Formula; Symmetry; Case; Theory; Result
Ag2HgGeSe3S; Cm, No. 8; -; HSE06+D3; average volume per atom 24.5 Å3/atom
SrCu2MnN2; P4/nmm; (111) surface; r²SCAN; work function φ 3.76 eV
Mg2Hf5O12; P1, No. 1; (2-10) facet; r²SCAN; surface energy γ 1.21 J/m²
Na2CdGeO4; I-42m, No. 121; -; r²SCAN; "ρ_calc 4.27 g/cc; cohesive energy Ec 4.05 eV/atom"